First-principles data

C₄H₄O₆Pb (space group No. 19) was studied in r2SCAN+rVV10, where its second-order elastic constant C11 equals 93.9 GPa, its second-order elastic constant C12 equals 32.6 GPa, its second-order elastic constant C13 equals 35.5 GPa, its second-order elastic constant C22 equals 48.7 GPa, its second-order elastic constant C23 equals 21.0 GPa and its second-order elastic constant C33 equals 49.3 GPa. Within r2SCAN+rVV10, BiSn4S5 (space group I4) (remark: elastically unstable) is found to have a second-order elastic constant C16 of -23.3 GPa. ZrSnSe₃S (space group No. 31) was studied in r2SCAN+rVV10, where its second-order elastic constant C11 equals 122 GPa, its second-order elastic constant C12 equals 28.6 GPa, its second-order elastic constant C13 equals 10.8 GPa, its second-order elastic constant C22 equals 74.0 GPa, its second-order elastic constant C23 equals 9.0 GPa and its second-order elastic constant C33 equals 31.0 GPa. Ba₈Pd₃Pt (space group No. 166) was studied in r2SCAN+rVV10, where its second-order elastic constant C11 equals 31.7 GPa, its second-order elastic constant C12 equals 11.9 GPa, its second-order elastic constant C13 equals 8.9 GPa, its second-order elastic constant C33 equals 15.3 GPa, its second-order elastic constant C44 equals 4.6 GPa and its second-order elastic constant C14 equals 1.6 GPa. Ca₅MnSe₆ (space group No. 12) was studied in r2SCAN+rVV10, where its second-order elastic constant C44 equals 41.8 GPa, its second-order elastic constant C55 equals 42.5 GPa, its second-order elastic constant C66 equals 35.8 GPa, its second-order elastic constant C15 equals -9.0 GPa, its second-order elastic constant C25 equals 8.2 GPa and its second-order elastic constant C35 equals -0.3 GPa. Ba₂MgBi₂ (space group No. 72) was studied in r2SCAN+rVV10, where its second-order elastic constant C44 equals 11.9 GPa, its second-order elastic constant C55 equals 17.7 GPa and its second-order elastic constant C66 equals 13.3 GPa. Within r2SCAN, HfNbB4 (space group P6/mmm) is found to have a second-order elastic constant C11 of 610 GPa, a second-order elastic constant C12 of 99.7 GPa, a second-order elastic constant C13 of 153 GPa, a second-order elastic constant C33 of 458 GPa and a second-order elastic constant C44 of 255 GPa. Mg₃Rh₄Sb (space group No. 166) was studied in r2SCAN, where its second-order elastic constant C11 equals 266 GPa, its second-order elastic constant C12 equals 93.5 GPa, its second-order elastic constant C13 equals 81.3 GPa, its second-order elastic constant C33 equals 278 GPa, its second-order elastic constant C44 equals 76.6 GPa and its second-order elastic constant C14 equals -6.6 GPa. Within r2SCAN, BiNiTe (space group No. 198) is found to have a second-order elastic constant C11 of 150 GPa, a second-order elastic constant C12 of 46.5 GPa and a second-order elastic constant C44 of 39.2 GPa. Within r2SCAN, BaRh₄Si₄ (space group No. 87) is found to have a second-order elastic constant C16 of -11.9 GPa. Na2Ti3O7 (space group P21/m) was studied in r2SCAN, where its second-order elastic constant C11 equals 128 GPa, its second-order elastic constant C12 equals 77.0 GPa, its second-order elastic constant C13 equals 67.1 GPa, its second-order elastic constant C22 equals 240 GPa, its second-order elastic constant C23 equals 76.0 GPa and its second-order elastic constant C33 equals 170 GPa. HfTi₃ (space group No. 59) was studied in r2SCAN, where its second-order elastic constant C44 equals 48.5 GPa, its second-order elastic constant C55 equals 53.1 GPa and its second-order elastic constant C66 equals 51.6 GPa.